Q: What does LDA give for Al4PAs3 in I-42m?
A: The average electron effective mass is 0.30 m₀.

Task: estimate the LDA result for TlAlPAs in R3m (remark: doubtful: the gap is so narrow that the bands may be inverted).
Answer: average electron effective mass 0.03 m₀